Simulation summary

According to DFT (r2SCAN), the Sr-Ta-Rh compound SrTaRh₂ [No. 123] has a Drude plasma frequency of 3.97 eV, an rms band velocity at the Fermi level of 3.82 ×10⁵ m/s, a λ × ρ_0 of 13.3 ×10⁻¹⁶ Ω m², a lowest free-carrier plasma energy of 2.85 eV, a ħω_p (max) of 4.43 eV and a best-axis ρλ of 11.5 ×10⁻¹⁶ Ω m².
According to DFT (r2SCAN), HfSbAs [P4/nmm] has a Drude plasma frequency of 4.83 eV, an rms band velocity at the Fermi level of 6.86 ×10⁵ m/s, a λ × ρ_0 of 15.8 ×10⁻¹⁶ Ω m², a lowest free-carrier plasma energy of 2.56 eV, a ħω_p (max) of 5.63 eV and a best-axis ρλ of 11.9 ×10⁻¹⁶ Ω m².
According to DFT (r2SCAN), the Rh-Ga compound Rh₇Ga₃ [No. 12] has a Drude plasma frequency of 3.50 eV, an rms band velocity at the Fermi level of 3.22 ×10⁵ m/s, a λ × ρ_0 of 14.1 ×10⁻¹⁶ Ω m², a lowest free-carrier plasma energy of 2.35 eV, a ħω_p (max) of 4.49 eV and a best-axis ρλ of 9.20 ×10⁻¹⁶ Ω m².
At the DFT (r2SCAN) level, YHfPd4Al2 [P-6m2] shows a Drude plasma frequency of 4.67 eV, an rms band velocity at the Fermi level of 5.12 ×10⁵ m/s, a λ × ρ_0 of 12.3 ×10⁻¹⁶ Ω m², a lowest free-carrier plasma energy of 3.30 eV, a ħω_p (max) of 5.22 eV and a best-axis ρλ of 10.3 ×10⁻¹⁶ Ω m².